DFT results

With a mean-field microkinetic model on RPBE//rev-vdW-DF2 (worse than guessing on published processes), we obtain for three-step thermal ALD of CoSi2 with Co2(CO)8, Si2Cl6 and H2 pulses, in that order, on Si-terminated CoSi2(111) (doses: 10 Pa for 2 s then 100 Pa for 10 s then 100 Pa for 10 s, with 5 s purges) (remark: this model missed its lab check; growth from the precursor alone may be false; the model has no sink for the precursor's carbon, so any that stays limits growth; unlimited, CVD-like growth from an endless supply of gas, off the film's composition) a net growth per cycle of cobalt at a deposition temperature of 400 °C of 7.8 atoms/nm² and a net growth per cycle of silicon at a deposition temperature of 400 °C of 0.00 atoms/nm².
With HSE06 hybrid DFT, we obtain for Pt_Ga in IGZO in P2/m (with its cations ordered, in its lowest form at each charge) (remark: not checked against measurements) a change in defect formation energy at -1.5% volumetric strain under hydrostatic deformation, charge state +1, Fermi level at the VBM of 117 meV, a change in defect formation energy at +1.5% volumetric strain under hydrostatic deformation, charge state +1, Fermi level at the VBM of -116 meV, a change in defect formation energy at -2% biaxial strain in the (001) plane for charge state +1, with the Fermi level at the VBM of 45 meV, a change in defect formation energy at +2% biaxial strain in the (001) plane for charge state +1, with the Fermi level at the VBM of -52 meV, a change in defect formation energy at -1% strain under uniaxial stress along [100], charge state +1, Fermi level at the VBM of -58 meV and a change in defect formation energy at +1% strain under uniaxial stress along [100], charge state +1, Fermi level at the VBM of 53 meV.
With binary-encounter-Bethe (BEB) theory on Hartree-Fock orbitals with an ωB97M-V threshold, we obtain for gaseous Ta(NtBu)(OH)2 (name: (tert-butylimido)dihydroxotantalum) (remark: not checked against measurements; Hartree-Fock's electronic state may differ from DFT's) an electron-impact TICS at 8 eV of 0.0794 Å², an electron-impact TICS at 10 eV of 0.427 Å², an electron-impact TICS at 12 eV of 1.15 Å², an electron-impact TICS at 15 eV of 2.82 Å², an electron-impact TICS at 20 eV of 7.16 Å² and an electron-impact TICS at 30 eV of 13.6 Å².
With rev-vdW-DF2, we obtain for the surface reaction Al(CH3)2Cl2* → Al(CH3)2Cl* + Cl* on the Al-terminated γ-TiAl(110) surface (remark: this method missed its lab check; no saddle was found on the path) an E_max(proposed path) − E(adsorbed reactant) of 0.48 eV.
With HSE06 ΔSCF on r²SCAN geometries, we obtain for N_i in wurtzite gallium nitride in P63mc (charge -1, atom: Ga with 4 N at 1.82 to 1.96 Å, 2.8 Å from the defect) (remark: such values missed their lab check, which had only other elements) a Ga 2p binding energy shift with respect to the pristine bulk of -0.93 eV.
Calculations on one Sn atom on free-standing monolayer 1H-MoS2 with Nb in place of one Mo (where it lands, in a periodic sheet of 81 atoms) with r²SCAN+rVV10 yield a HOMO energy referenced to vacuum at the atom-bearing face of -4.78 eV and a LUMO energy referenced to vacuum at the atom-bearing face of -4.02 eV.
With r²SCAN on r²SCAN+rVV10 geometries, we obtain for the reaction Si-O + HCl → Si-Cl + H-O of one molecule with one Si-O bond in amorphous SiO2 with one OH group per six Si atoms (Si36O75H6 model) (mean over 3 typical bonds) (remark: the same calculation in r2SCAN+rVV10 missed its lab check on reaction energies; the glass is a bond-switching model; at some sites the attacked bond doesn't fully break; at some sites it includes a lasting rearrangement of the glass) a ΔE_rxn (vs. free molecule + empty glass, negative = favourable) of 0.99 eV.
With ωB97M-V/SMD//B3LYP-D4 with no outer waters, we obtain for ligand substitution in water ([VOF(OH)(H2O)3]⁺ + HF ⇄ [VOF2(H2O)3]⁺ + H2O) (remark: not checked against measurements, and ωB97M-V/SMD's mean absolute error on binding constants is 8.1 log units) a log Keq at 25 °C of 0.9 and a ΔG°_rxn(25 °C) of -5.4 kJ mol⁻¹.
Calculations on an O atom (bonded to 2 Ga and 2 Zn; 3.80 Å from the defect) at an O vacancy holding one H (charge -1; as H on metal; the missing O was bonded to 1 Ga and 2 Zn; nearest metals Zn at 2.0 Å, Zn at 2.0 Å, Ga at 2.1 Å, In at 2.6 Å and Ga at 3.3 Å) in amorphous In-Ga-Zn oxide (In:Ga:Zn = 5:1:3) with HSE06 on r²SCAN geometries (remark: such values missed their lab check; a learned potential made the glass; metals trap two of the electrons, and in HSE06 such forms are almost never as stable as charge +1) yield a ¹⁷O quadrupolar coupling constant C_Q of 3.40 MHz.
Calculations on the 11 O atoms (those within 4 Å of the defect) at an O vacancy (charge 0; the missing O was bonded to 1 In and 2 Ga; nearest metals Ga at 1.4 Å, Ga at 1.7 Å, In at 2.3 Å, Ga at 3.5 Å and Zn at 3.6 Å) in amorphous In-Ga-Zn oxide (In:Ga:Zn = 2:3:1) with r2SCAN meta-GGA (remark: not checked against measurements; a learned potential made the glass) yield an average O 1s XPS binding-energy shift (initial-state approximation, referenced to the same atoms without the defect) of 0.01 eV.
Calculations on an In atom (bonded to 5 O; 3.28 Å from the defect) at interstitial H (charge -1; as H on metal; nearest metals Zn at 1.7 Å, Ga at 1.7 Å, Zn at 2.9 Å, Zn at 3.0 Å and In at 3.3 Å) in amorphous oxide with a metal composition of In:Ga:Zn = 1:1:2 with r2SCAN meta-GGA (remark: such values missed their lab check, which had only other elements; a learned potential made the glass; usually not the lowest form at this charge; includes a lasting rearrangement of the glass) yield a ¹¹⁵In quadrupolar coupling constant C_Q of -95 MHz and an electric field gradient asymmetry parameter of 0.85.
With r²SCAN ΔSCF, we obtain for an amorphous ternary oxide containing indium and gallium in a mole ratio of 1 to 1 (defect-free, quenched sample 1) (remark: such values missed their lab check; a learned potential made the glass) an offset of the average oxygen 1s minus indium 3d binding-energy difference from the crystalline In2O3 value of 0.01 eV and an offset of the mean oxygen 1s minus gallium 2p binding-energy difference from the crystalline beta-Ga2O3 value of -0.37 eV.
With r²SCAN+rVV10, we obtain for a free-standing (100) film of 8 cation layers cut from tetragonal (P42/nmc) Hf0.5Zr0.5O2 (indexed on a 3.6 × 3.6 × 5.2 Å cell, Hf and Zr in alternate planes, with 4 H2O taken up on each face per 37 Å² cell) (remark: not checked against measurements) an effective CN in cation plane 1, numbered from the surface inward and averaged over both faces of 6.0, an effective CN in cation plane 2, numbered from the surface inward and averaged over both faces of 6.9, an effective CN in cation plane 3, numbered from the surface inward and averaged over both faces of 6.7 and an effective CN in cation plane 4, numbered from the surface inward and averaged over both faces of 6.7.
With DFT-LDA, we obtain for Mn at the symmetric tilt GB in hcp Ru with boundary plane (10-11) and tilt axis [1-210] (substituting for Ru, 1.52 solute atoms per nm²) (remark: the functionals differ on the solute's moment) a magnetic moment of the Mn solute of 0.00 μB.
With r2SCAN meta-GGA, we obtain for F bound to the Ta vacancy in tantalum disilicide in P6222 (F next to 2 Si) a smallest ħω of the three localized F modes in a rigid host lattice of 21 meV, a ħω_2 of F in the frozen host (ω1 ≤ ω2 ≤ ω3) of 31 meV and a ħω_max of the three F modes (fixed host) of 50 meV.
Calculations on ilmenite-structured PrAlO3 (stress-free) with DFT (PBEsol) (remark: not checked against measurements; the ilmenite-type cell's phonons weren't tested) yield an energy with the perovskite phase taken as zero of 1437.8 meV per formula unit.